DFT results

When Sc4In3Se (space group Cmmm) is calculated with PET-OMAD-S (machine-learned potential), the volume is 23.2 Å³/atom.
We ran DFT (LDA) on Pb3Zn3SeTe5 (space group P2/m) (remark: doubtful: it includes the strain energy of another functional's geometry) and found that its energy of formation is -0.19 eV/atom.
We ran LDA (VWN) on Co5Al (space group P4/mmm) and found that its net moment is 1.19 μB/atom.
We ran PET-MAD-S 1.6 (machine-learned potential) on W4Mo3 (space group R-3m) (+2.4% biaxial strain in the (0001) plane) and found that its volume is 16.3 Å³/atom.